Calculated properties

crystal, symmetry, case, theory, remark, result
N on Si's site with added H near the interface of Si3N4 on Si(001), -, 9.0 Å into the Si from interface 2, HSE06, one site in one model; the passivant doesn't stay bonded at the defect; not checked against measurements, "binding energy (positive = bound) relative to interstitial H located 8.5 Å into the Si, with the Fermi level at the Si valence band maximum 1.36 eV; binding energy relative to interstitial H at a depth of 8.5 Å in the Si (positive if bound) with the Fermi level at Si midgap 2.04 eV; binding energy E_B in the n-type limit (E_F at the Si CBM, reference: H interstitial 8.5 Å into the Si, positive means bound) 1.82 eV"
Rh, "Fm-3m, No. 225", "cleavage through a sheet of Au on Rh sites in the (111) plane, 4.0 Au atoms/nm² (1 per 4 primitive surface cells), charge-neutral supercell, cleaved between atomic layers 2.19 Å apart", r2SCAN+rVV10 on r2SCAN geometries, not checked against measurements; r2SCAN probably overstates the clean faces' magnetism, "change in rigid work of separation per Au atom relative to the pure crystal -1.01 eV; σ_max of the rigid traction–separation curve (estimated at the r²SCAN peak position) 32.6 GPa; relative shift of the maximum traction from the pure-crystal value, estimated at the opening of maximum traction in r2SCAN -12.0 %"
amorphous 2:3:1 indium-gallium-zinc oxide, -, "O atom (bonded to 3 Ga and 1 Zn; to 2 Ga and 1 Zn without the defect; 3.70 Å from the defect) at an O vacancy (charge +2; the missing O was bonded to 2 In, 1 Ga and 1 Zn; nearest metals In at 2.0 Å, Zn at 2.0 Å, In at 2.4 Å, Ga at 2.6 Å and Ga at 3.6 Å)", r2SCAN, "not checked against measurements; a learned potential made the glass; without the cell's charged background, about 0.2 eV higher per unit of positive charge; with the core hole its sign may differ", initial-state O 1s core-level shift (CLS) from the mean O binding energy in the defect-free film 0.13 eV; initial-state O 1s core-level binding energy shift relative to the same atom in the defect-free structure 0.03 eV
MoP (11-20) surface, "P-6m2, No. 187", "WC-type, 16.2 Å thick slab, relaxed (1×1) surface cell, cleaved between atomic layers 1.62 Å apart, both faces terminated by Mo and P, P atom 1.76 Å below the topmost atom", r2SCAN, r2SCAN probably overstates the clean faces' magnetism; may depend on the slab's thickness, out-of-plane displacement Δz from the bulk site (positive outward) 0.01 Å; in-plane shift Δr_∥ from the bulk lattice site 0.03 Å; net Bader charge -0.82 e; d_min(P-Mo) 2.397 Å; site-resolved magnetic moment 0.02 Bohr magnetons
the reaction Cu(hfac)(vtms)(g) + 1/2 H2(g) → Cu(s) + Hhfac(g) + vtms(g), -, "Hhfac: hexafluoroacetylacetone (enol), hfac: hexafluoroacetylacetonate, vtms: vinyltrimethylsilane, SiC5H12", RPBE//rev-vdW-DF2, "this method missed its lab check, putting depositions too far uphill", electronic reaction energy ΔE_r -0.11 eV; Gibbs free energy of reaction at 200 °C and 1 bar partial pressure of each gas -0.63 eV; Gibbs free energy of reaction at 300 °C and 1 bar partial pressure of each gas -0.74 eV; Gibbs free energy of reaction at 400 °C and 1 bar partial pressure of each gas -0.85 eV
Ni(CH2CHCH2)Cp adsorbed on Si-terminated NiSi2(111) precovered with 5.2 CH2CHCH2 per nm², -, in-plane cell area 1.15 nm², r2SCAN+rVV10//rev-vdW-DF2, the same calculation in rev-vdW-DF2 missed its lab check on clean surfaces; the search may have missed a lower arrangement of the layer, formation energy with respect to gas-phase allyl(cyclopentadienyl)nickel -0.64 eV
zinc-blende AlAs, F-43m, "O on As's site next to a vacancy of Al, in its lowest form at each charge", DD-r2SCAN, the spin is unsure; not checked against measurements, "relaxation volume in charge state 0 -30.0 Å3; dE_f/dε for biaxial strain in the (001) plane, tension positive, q = 0 153 meV/%; lowest slope of formation energy vs. tensile strain among defect orientations, uniaxial stress along [110], charge 0 17 meV/%; rate of change of the formation energy with uniaxial-stress tensile strain along [110], q = 0, highest value over orientations 134 meV/%"
OZn, "P6_3mc, No. 186", "Zn vacancy at the threading screw (c-type) dislocation, b = [0001], u = [0001], lowest-energy core of those found, linear defect density 1/(10.4 Å)", HSE06 on r2SCAN geometries, not checked against measurements, "most stable charge state at the dislocation core with the Fermi level at mid-gap 0.00 e; lowest-formation-energy charge state in the bulk crystal, E_F at midgap -2 e; ε(+2/+1) − E_VBM,bulk at the core 0.88 eV; ε(+1/0) − E_VBM,bulk at the core 1.13 eV; ε(0/-2) − E_VBM,bulk at the core 2.17 eV; 0/-1 charge-state transition energy in the bulk crystal, away from the dislocation, referenced to the bulk valence band edge 0.66 eV"
unmodified rhenium (0001), -, "ordered monolayer of the thiol C10H5F17S (R-SH → RS* + ½ H2, R = 1H,1H,2H,2H-perfluorodecyl), packing density 2.54 molecules/nm², 1 per supercell", optB88-vdW on rev-vdW-DF2 geometries, not checked against measurements; noisy by about 0.05 eV, Φ_bare 5.25 eV
isolated Ag adatom on hydroxylated α-Al2O3(0001) with 15.3 bridging OH per nm², -, -, r2SCAN+rVV10, -, "shortest interatomic distance to H at the top of the lowest hopping barrier 2.48 Å; adatom z coordinate at the saddle point of the easiest hop, with the clean surface's topmost atom at z = 0 1.39 Å; q_Bader(TS), lowest-barrier hop 0.00 e; unsigned Hirshfeld spin moment of the adatom in the transition state for the easiest hop 0.81 Bohr magnetons"
ZnO (space group P6_3mc) doped with 5.9×10²⁰ cm⁻³ of Ta replacing 1.39% of the Zn atoms, -, "neutral impurities periodically arranged on sites of 3m symmetry, undoped crystal's r2SCAN cell dimensions, no spin-orbit interaction", LAK on r2SCAN geometries, "not checked against measurements; another form is close in energy, and other methods may prefer it; the conduction band edge is ill-defined", "E(lowest split CBM level, doped) − E_CBM(undoped) -0.469 eV; CB-edge spectral weight in the lowest split level 47 %; energy shift on doping of the second-lowest component of the split conduction band minimum 0.490 eV; spectral weight of the second-lowest level of the split conduction band edge 49 %"
a-Ga-Zn-O (cation ratio Ga:Zn = 1:5), -, "Zn atom (neighbours O at 1.86 and 1.92 Å; H at 1.67 and 2.10 Å; nearest metal Zn at 2.82 Å; 1.59 Å from the defect) at an O vacancy holding two H (charge 0; as two H on metals; the missing O was bonded to 1 Ga and 3 Zn; nearest metals Zn at 1.6 Å, Ga at 2.0 Å, Zn at 2.2 Å, Zn at 2.3 Å and Ga at 3.3 Å)", HSE06 ΔSCF on r2SCAN geometries, not checked against measurements; a learned potential made the glass, ΔE_B(Zn 2p) with respect to the pristine-film Zn average 0.68 eV
MgO, -, "N_{O}, M_tot = 0 μ_B at q = +3, M_tot = 1 μ_B at q = +2", HISS, "it has rearranged away from the named sites; a lower electronic state was found; one charge is never the lowest (negative U); the carrier changes its orbital on the way; one vibration describes it poorly; from an extrapolated curve; such barriers missed their lab check, and real ones can be far lower", "electron capture barrier E_b (classical, CCD, initial charge state q = +3) 0.22 eV"
a-In-Ga-O (cation ratio In:Ga = 1:5), -, "O atom (bonded to 1 In and 2 Ga at 1.81 to 2.20 Å), quenched structure 8, no defects", LAK on r2SCAN geometries, such values missed their lab check; a learned potential made the glass, ¹⁷O quadrupolar coupling constant C_Q 4.64 MHz
O adsorbed at 6.3 per nm² on Ge(100)-(2×1) with one Cl terminating each dimer atom, -, surface area of 1.28 nm² per cell, r2SCAN+rVV10, "a rebuilt layer, which a real surface needn't reach; from a provisional projection", "mean ICOHP of the intact Ge–Ge back bonds before modification, for surface Ge bonded to 1 O of the added atoms -5.17 eV; bond-averaged ICOHP for intact back bonds from surface Ge with 1 added O to neighboring Ge, after modification -5.28 eV"
"transition state 2 of the aqueous-phase Ti(OH)2F-OTi(OH)3 + H3PO4 reaction (Ti–O scission, cluster model of TiO2)", -, "3 further explicit waters, etchant at 1 mol/L, a path on which the metal first binds the new group; at this point: 2 H transfers", B3LYP-D4/C-PCM, -, interatomic distance r(Ti-O) for the bond to the departing group 2.044 Å; magnitude of the imaginary vibrational frequency 836 1/cm
zinc-blende InP, F-43m, "P on In's site next to S on P's site, charge +1, C3v symmetry, local vibrational mode: the 5th highest of 6 found about its light atoms, shared by the defect's P and S, in a phonon gap", r2SCAN, "its lab check passed, but had no case like this; further local modes may be missing", "Δω_harm (³²S → ³⁴S, defect S atom) -0.7 1/cm"
ZrB2, P6/mmm, "AlB2-type structure, in tension along [2-1-10], other stresses relaxed", r2SCAN, past the first instability in r2SCAN, ΔV/V_0 at 27.5% tensile strain 20.0 %; ΔV/V_0 at 30% tensile strain 21.8 %; ΔV/V_0 at 32.5% tensile strain 23.7 %
Ga dangling bond back-bonded to three N atoms near the interface of SiO2 on the polar faces of Al0.25Ga0.75N, -, "0.6 Å into the Al0.25Ga0.75N from interface 1, the metal face, (0001), of Al0.25Ga0.75N against SiO2, total charge 0, reaction: among the atoms of Ga-H + HF, a step that breaks Ga-H and F-H and forms Al-F and H-H", HISS, one path at one site in one model; an end point may not be fully relaxed; not checked against measurements, final-state energy relative to the isolated neutral passivated site and gas-phase HF -1.12 eV
reaction Ru(hfac)2(CO)2* → Ru(hfac)2(CO)* + CO* on Ru(0001) precovered with 5.0 H per nm², -, "1.59 nm² cell, hfac: hexafluoroacetylacetonate", r2SCAN+rVV10//rev-vdW-DF2, the same calculation in rev-vdW-DF2 missed its lab check on clean surfaces' barriers; the search may have missed a lower arrangement of the layer; any barrier to entering the layer is left out, E_TS relative to the gas-phase reactant -3.78 eV
bare GaAs(110), -, "surface Ga atom (bonded to 3 As, and to N of the adsorbate; 0.2 Å below the adsorbate-free surface's top heavy atom) beside intact adsorbed SiMe2(NMe2)2, coverage 0.74 per nm²", HSE06 ΔSCF on r2SCAN+rVV10 geometries, "its lab check passed, but had no case like this; its calibration, in a metal, may not carry over", "Ga 2p3/2 BE (vs. E_vac of the adsorbate-free surface, one-point calibration to experiment) 1121.96 eV"
fluorinated (-111) facet of m-ZrO2 carrying 18.0 F per square nanometre, -, "reaction Zr(C2H5)4* → Zr vacancy + Zr(C2H5)4(g) at a top Zr atom (originally bonded to 6 F; already out on the surface, 6.4 Å from its lattice site), rebuilt surface, 1.33 nm² simulation cell", ωB97M-V//r2SCAN+rVV10, "not checked against measurements; includes a rearrangement of the surface; the surface has many rebuilt forms, and lower ones may exist; the surface is metastable, as it has a lower form", energy required for desorption of the etch product 2.09 eV
amorphous In-Ga-Zn oxide (In:Ga:Zn = 2:1:3), -, "In atom (bonded to 5 O at 2.05 to 2.27 Å), defect-free, quenched sample 3", r2SCAN with semicore states, "such values missed their lab check, which had only other elements; a learned potential made the glass", ¹¹⁵In quadrupolar coupling constant C_Q -148 MHz
"Si dangling bond with three O back-bonds near the nitrided SiO2/Si0.75Ge0.25(110) interface, with the Si0.75Ge0.25 strained to Si", -, "6.1 Å into the amorphous SiO2 from interface 1, total charge 0, reaction: Si• + HF → Si-F + H", HSE06, "one path at one site in one model; the released atom ends up bonded, not free; not checked against measurements", transition-state energy relative to the isolated neutral dangling bond and gas-phase HF 0.79 eV; final-state energy relative to the isolated neutral dangling bond and gas-phase HF -1.83 eV
Ni, "Fm-3m, No. 225", "step along [010] on the (100) surface, vicinal model: unreconstructed (401), single-height steps, terrace width = 6.9 Å", r2SCAN+rVV10 on rescaled PBEsol geometries, such dipoles came out smaller than the few measured ones, dipole moment per step-edge period μ_step (positive for a work function decrease) 0.232 D
wurtzite AlN, P63mc, "Ge on Al's site next to Mg on Al's site, charge -1, spin 1/2, about C1 symmetry, nucleus: Al with 4 N at 1.83 to 1.91 Å, 3.21 Å from the atom with the most spin", DD-PBE0 on HSE06 geometries, "this charge is never the stable one; rough, as it's sensitive to the k-mesh; the isotropic part lacks core polarization", ²⁷Al Fermi contact coupling A_iso 12.8 MHz; ²⁷Al anisotropic hyperfine constant b (A∥ = a + 2b) 1.40 MHz
gaseous MnCp(CO)2(CNMe), -, name: dicarbonyl(cyclopentadienyl)(methyl isocyanide)manganese, binary-encounter-Bethe (BEB) theory on G0W0 levels//ωB97X-D3(BJ), not checked against measurements, Maxwellian EII rate coefficient at kT_e = 2 eV 1.4e-15 m³/s; Maxwellian EII rate coefficient at kT_e = 3 eV 8e-15 m³/s; Maxwellian EII rate coefficient at kT_e = 5 eV 4.2e-14 m³/s; Maxwellian EII rate coefficient at kT_e = 10 eV 2e-13 m³/s
IrCl(CO)3 adsorbed on Si-terminated IrSi(011) (axes b < a < c) precovered with 7.6 Si per nm², -, 1.57 nm² cell, RPBE//rev-vdW-DF2, the same calculation in rev-vdW-DF2 missed its lab check on clean surfaces; an adsorbed state may be short-lived; it may split as it lands, adsorption energy (negative values indicate binding) -1.30 eV; shift in adsorption energy vs. the clean surface (positive if weaker) 0.28 eV
short-circuited Ta(110)/wurtzite Ga0.67Sc0.33N(0001)/Ta(110) capacitor, -, "8 layers of cations, ordered alloy, minority-cation zigzag chains, bcc Ta electrode at the film's in-plane lattice constant, monodomain", r2SCAN+rVV10, not checked against measurements, mean out-of-plane polar shift between the cation and anion sublattices in the bulk 0.58 Å
monolayer of WSe2, -, "one impact of a neutral 5 eV H atom, incident along the normal, aimed at a point 0.1 Å from the highest W atom, on a line that passes 1.84 Å from Se at the top and 1.87 Å from Se at the top, slab at 0 K, at the moment of the greatest force on the projectile", RPBE on r2SCAN geometries, "not checked against measurements; one trajectory, not a mean", P.E. w.r.t. the resting slab and a non-interacting projectile 5.24 eV
Ho-doped tetragonal (P42/nmc) ZrO2 with Ho on 12.5% of cation sites and compensating vacancies on 3.12% of O sites, -, "cell and ions relaxed to zero stress, single Zr28Ho4O62 SQS cell", r2SCAN+rVV10, not checked against measurements, K_VRH 191 GPa; arithmetic mean of the Voigt and Reuss shear moduli 69 GPa
a-In-Ga-O (cation ratio In:Ga = 1:1), -, "O atom (bonded to 1 In and 2 Ga; 2.96 Å from the defect) at an O vacancy holding one H (charge -1; as H on metal; the missing O was bonded to 3 In and 1 Ga; nearest metals Ga at 1.9 Å, In at 2.4 Å, In at 2.6 Å, In at 2.7 Å and In at 3.1 Å)", r2SCAN, "such values missed their lab check; a learned potential made the glass; it may ionize in a larger cell; metals trap two of the electrons, and in HSE06 such forms are almost never as stable as charge +1; includes a lasting rearrangement of the glass", ¹⁷O quadrupolar coupling constant C_Q 4.64 MHz; η (EFG) 0.79